| Compound | Symmetry | Functional | Result |
|---|---|---|---|
| C4H8CoO7 | P-1 | r²SCAN+U+rVV10 shifted to the HSE06 gap | refractive index at 589 nm in a direction 23° from the a axis 1.55; refractive index at 589 nm in a direction 16° from the b axis 1.67; refractive index (589 nm, 41° from c) 1.84 |
| Na2CaThSe4 | P2/m, monoclinic | r²SCAN+rVV10 | E above hull 12 meV/atom; atomization energy per atom 4.60 eV atom⁻¹; mass density 4.95 g/cm³; DFT+SOC formation energy -1.892 eV atom⁻¹ |
| Rb3NbTe3Se | R3m, rhombohedral | r²SCAN+rVV10 | mn* parallel to the (001) plane 0.94 m_e; effective mass of electrons along the crystallographic c axis 1.8 m_e |
| LiAgPuCl6 | P-31c, trigonal | r²SCAN+U | absolute local spin moment on Pu including SOC 3.71 μ_B; total spin moment (SOC included) 3.86 μB per formula unit |
| chalcopyrite MgSnSb2 | - | r²SCAN+rVV10 | nearest-neighbour Mg–Sb distance 2.81 angstrom; nearest-neighbour Sn–Sb distance 2.82 angstrom |
| BaTi4N6 | Cmcm | r²SCAN | C11 435 GPa; C12 86.5 GPa; C13 133 GPa; C22 408 GPa; C23 115 GPa; C33 318 GPa |
| Rb2SrPuO4 | P2/m | r²SCAN | E above hull 0.0 meV/atom; atomization energy per atom 4.86 eV atom⁻¹; mass density 6.34 g/cm³; DFT+SOC formation energy -2.634 eV atom⁻¹ |
| LiTl3Mn2Cl9 | P-3m1 | r²SCAN+U | ħω_p 0.89 eV; square root of the mean-square Fermi velocity 2.42 ×10⁵ m/s; bulk resistivity × electron mean free path 156 ×10⁻¹⁶ Ω m²; minimum plasma frequency 0.61 eV; max. plasma freq. 1.01 eV; product of resistivity and electron mean free path along the most favourable axis 126 ×10⁻¹⁶ Ω m² |
| SnF3 | Fm-3m, cubic | r²SCAN | bulk elastic modulus 55 GPa |
| CsRb2CuO2 | I4/mmm, tetragonal | r²SCAN+rVV10 | unsigned quadrupole coupling constant (QCC) of Rb 16.7 MHz; highest Rb NQR frequency 8.35 MHz; zz component of the Cu electric-field-gradient tensor in its principal axis system -10.8 ×10²¹ V/m²; asymmetry parameter η of the Cu EFG tensor 0.00; unsigned quadrupole coupling constant (QCC) of Cu 57.3 MHz; highest Cu NQR frequency 28.6 MHz |
| PdH (palladium monohydride) | Fm-3m, cubic | r²SCAN | mean Bader atomic volume of palladium 14.2 Å3; mean Bader atomic volume of hydrogen 3.1 Å3 |
| BaLaIn4 | F-43m, cubic | r²SCAN | 450 nm reflectance 60 %; 550 nm reflectance 57 %; 633 nm reflectance 53 %; 650 nm reflectance 54 % |
| La2Pd2SbP | P-6m2 | HSE | computed energy band gap 0.00 eV |
| La3AlVSe7 | P63 | r²SCAN+rVV10 shifted to the HSE06 gap | computed optical absorption onset relative to Eg 0.32 eV; direct absorption onset at α = 10 μm⁻¹ 3.44 eV; optical absorption coefficient for vertical transitions at a wavelength of 589 nm 0.00 per μm; theoretical maximum power conversion efficiency of a 0.5 μm thick solar cell from direct absorption 7.2 % |
| SrLaAsTe | R3m, rhombohedral | r²SCAN+rVV10 | mean Bader atomic volume of strontium 20.3 Å3; mean Bader atomic volume of lanthanum 23.5 Å3; mean Bader atomic volume of arsenic 40.9 Å3; mean Bader atomic volume of tellurium 47.5 Å3 |
| K3AgU2S6 | C2/m, monoclinic | r²SCAN+rVV10 | magnetisation μ0M 0.15 T; spin polarization at EF 100 % |
| RbCdAuSe2 | Cmme | r²SCAN+rVV10 | electron density-of-states effective mass 0.53 m_e; effective density of states for electrons at T = 300 K 9.7e+18 cm^-3; CB1–CB2 separation 0.34 eV; hole effective mass 0.74 m_e; hole DOS effective mass 1.2 m_e; NV (300 K) 3.2e+19 cm^-3 |
| Na3BrCl2 | P-3m1, trigonal | r²SCAN shifted to the HSE06 gap | long-wavelength limit of the optical refractive index n∞ 1.62; electronic contribution to the dielectric constant 2.63; real refractive index (589 nm) 1.64; Δn(λ → ∞) 0.001; optical anisotropy Δn (589 nm) 0.001; Abbe number (νd) 43 |
| EuVSiO5 | P-1 | HSE | computed minimum vertical gap between the valence and conduction bands 0.19 eV |
| Cu6MnWSe8 | P-4m2 | r²SCAN | Cu 3d contribution to N(EF) in states per eV per Cu atom 0.12; Mn 3d contribution to N(EF) in states per eV per Mn atom 0.55; W 5d contribution to N(EF) in states per eV per W atom 0.11; Se 4p contribution to N(EF) in states per eV per Se atom 0.25 |
| C7H9N2O4P | P-1, triclinic | r²SCAN + SOC | spin splitting of the valence band 0.00 meV; VB spin-splitting coefficient α 0.00 eV Å; energy separation of the spin-split conduction bands 0.00 meV; conduction-band spin-splitting coefficient α 0.00 eV Å |
| La4ScIn3 | I4/mmm, tetragonal | r²SCAN | N(EF) 0.91 per eV per atom |
| Ba2MnGaSe5 | Cmc21 | r²SCAN+rVV10 | computed energy band gap 0.00 eV |
| Ni4BiSb12 | Im-3, cubic | r²SCAN | asymmetry parameter η of the Sb EFG tensor 0.91; unsigned quadrupole coupling constant (QCC) of Sb 147 MHz; highest Sb NQR frequency 39.5 MHz |